amorphous InGaZnO4, In atom (with a share of the trapped electrons; neighbours O at 2.11, 2.13, 2.27 and 2.56 Å; nearest metal In at 2.94 Å; 3.6 Å from the defect) at interstitial H (charge -1; as a hydroxyl; nearest metals Zn at 2.2 Å, Ga at 2.2 Å, Ga at 2.6 Å, Zn at 2.8 Å and In at 3.1 Å); DFT-r2SCAN (remark: not checked against measurements; a learned potential made the glass; metals trap two of the electrons, and in HSE06 such forms are almost never as stable as charge +1; includes a lasting rearrangement of the glass; without the cell's charged background, about 0.2 eV higher per unit of positive charge; with the core hole its sign may differ); initial-state indium 1s core-electron binding energy minus its mean value in the film without defects 0.26 eV; initial-state contribution to the In 1s binding energy shift, referenced to the same atom with no defect present -0.14 eV